{"formula": "wurtzite GaN", "sg": "P63mc", "case": "Li on Ga's site, net spin 1 μB at charge -1 and 0 μB at charge -2", "xc": "r²SCAN", "remark": "from an extrapolated curve; such values missed their lab check", "structural relaxation energy of the q = -1 state from the atomic positions of the q = -2 state [eV]": 0.29, "SHR in charge state -1, from the geometry of charge state -2": 6.4}